Crystal, Space group, Functional, Result, measured
LiCe2N3 (lithium cerium nitride), Immm, r2SCAN+rVV10, density 6.87 g/cm³; energy above competing phases 74 meV/atom; cohesive energy 5.48 eV/atom, -
intermetallic Au3Cd5, I4/mcm, r2SCAN+rVV10, density 12.36 g/cm³; energy above competing phases -19 meV/atom; cohesive energy 2.47 eV/atom; states at Fermi level 0.14 per eV per atom, -
LaAsS, Pnma, DFT (r2SCAN), density 5.60 g/cm³; cohesive energy 5.16 eV/atom, -
GeSe, R-3m, r2SCAN+rVV10, density 5.30 g/cm³; cohesive energy 3.62 eV/atom, "GeSe (Pnma): cohesive energy = 642 kJ/mol (heats of formation); GeSe (orthorhombic, Pnma): density = 5.52 g/cm³"
SnWO4 (tin tungsten oxide), I41/a, DFT (r2SCAN), density 7.05 g/cm³; energy above competing phases 78 meV/atom; cohesive energy 5.71 eV/atom, -
Nb2MoC3 (niobium molybdenum carbide), P63/mmc, DFT (r2SCAN), density 8.07 g/cm³; energy above competing phases 64 meV/atom; cohesive energy 7.31 eV/atom; states at Fermi level 0.30 per eV per atom, -
W2O3Cl4, C2/m, r2SCAN+D4, density 5.09 g/cm³; energy above competing phases 22 meV/atom; states at Fermi level 0.21 per eV per atom, -
MgMoPt, F-43m, DFT-PBE, density 9.33 g/cm³; energy above competing phases 580 meV/atom; cohesive energy 4.44 eV/atom; states at Fermi level 0.41 per eV per atom, -
LiNiZnSb (lithium nickel zinc antimonide), F-43m, DFT (r2SCAN), density 7.20 g/cm³; cohesive energy 2.80 eV/atom; states at Fermi level 0.25 per eV per atom, -
LiSbS2, I41/amd, hybrid DFT (HSE06), density 4.00 g/cm³, -
PtGaGe (platinum gallium germanide), F-43m, DFT (r2SCAN), density 10.55 g/cm³; energy above competing phases -1 meV/atom; cohesive energy 4.62 eV/atom; states at Fermi level 0.31 per eV per atom, -
Sr4Pt4GeP3, P-6m2, DFT (r2SCAN), density 7.97 g/cm³; energy above competing phases 35 meV/atom; cohesive energy 4.82 eV/atom; states at Fermi level 0.48 per eV per atom, -
NaLuHg2O4 (sodium lutetium mercury oxide), C2/m, DFT-PBEsol, density 8.60 g/cm³, -
CsN3 (cesium nitride), R-3m, DFT (r2SCAN), density 3.42 g/cm³; cohesive energy 3.93 eV/atom, CsN3 (I4/mcm): density = 3.5 g/cm³ (approximate)
CsTlWO4 (cesium thallium tungsten oxide), C2/m, DFT (r2SCAN), density 5.78 g/cm³; cohesive energy 5.22 eV/atom, -
KMgI3 (potassium magnesium iodide), P63/m, r2SCAN+rVV10, density 3.85 g/cm³; energy above competing phases 43 meV/atom; cohesive energy 2.79 eV/atom, -
KLiPdAs2, Cmcm, r2SCAN+rVV10, density 4.62 g/cm³; energy above competing phases 21 meV/atom; cohesive energy 3.22 eV/atom, -
K2ScReO6, Fm-3m, DFT (r2SCAN), density 5.29 g/cm³; energy above competing phases 23 meV/atom; cohesive energy 5.48 eV/atom, -
Mg3TeO6, R-3, DFT (r2SCAN), density 4.47 g/cm³; energy above competing phases -49 meV/atom; cohesive energy 4.78 eV/atom, "density = 4.45 g/cm³ (single crystal, X-ray density, X-ray diffraction)"
PbGe2S4, Ama2, r2SCAN+rVV10, density 4.74 g/cm³; energy above competing phases 60 meV/atom; cohesive energy 3.78 eV/atom, -
SrAlHO2, Ima2, DFT (r2SCAN), density 4.44 g/cm³; cohesive energy 5.16 eV/atom, -
intermetallic La2Ir3Al9, Cmcm, DFT (r2SCAN), density 7.48 g/cm³; energy above competing phases -81 meV/atom; cohesive energy 5.29 eV/atom; states at Fermi level 0.36 per eV per atom, -
beta-VO(PO4), Pnma, r2SCAN+rVV10, density 3.33 g/cm³; energy above competing phases 6 meV/atom; cohesive energy 5.72 eV/atom, -
LaRu2Al2B, P4/mmm, r2SCAN+rVV10, density 6.74 g/cm³; energy above competing phases -25 meV/atom; cohesive energy 5.90 eV/atom; states at Fermi level 0.32 per eV per atom, -